Simulation summary

r²SCAN on HSE06 geometries predicts that the F_O-Sc_Hf associate in orthorhombic HfO₂ (Pca2₁) (charge +1, spin 1/2, on the O site with 3 Hf at a mean 2.10 Å, about C1 symmetry, nucleus: Sc with 6 O at 2.08 to 2.27 Å and 1 F at 2.15 Å, part of the defect, 2.27 Å from the atom with the most spin) (remark: not checked against measurements; a lower, rearranged state exists; the electron may be partly the host's own) has an e²qQ/h of ⁴⁵Sc of 17.5 MHz.

PBEsol on HSE06 geometries predicts that the Al_Mg-Sc_Mg associate in periclase (MgO) (charge +1, spin 1/2, about C2v symmetry, nucleus: Sc with 6 O at 2.13 to 2.20 Å, part of the defect and with the most spin) (remark: not checked against measurements) has an e²qQ/h of ⁴⁵Sc of 2.57 MHz.

DD-PBE0 on HSE06 geometries predicts that the Sc_Al-Va_N associate in 2H-AlN (charge 0, spin 1/2, about Cs symmetry, nucleus: Sc with 4 N at 2.08 to 2.88 Å, part of the defect and with the most spin) (remark: not checked against measurements) has an e²qQ/h of ⁴⁵Sc of 26.8 MHz.

DD-PBE0 on HSE06 geometries predicts that the Sc_Si-Va_C associate in 4H-SiC (4H polytype, charge 0, spin 1/2, on the hexagonal site of C and the quasi-cubic site of Si, about Cs symmetry, nucleus: Sc with 4 C at 2.13 to 2.91 Å, part of the defect, 2.84 Å from the atom with the most spin) (remark: not checked against measurements) has an e²qQ/h of ⁴⁵Sc of -6.72 MHz.